Simulation summary

MgZnSe2 (Pmn21), Mg on Zn's site, in the growth that favours it most | r2SCAN+rVV10 with HSE06 band edges | ΔHf (EF = E_VBM + Eg/2) 0.04 eV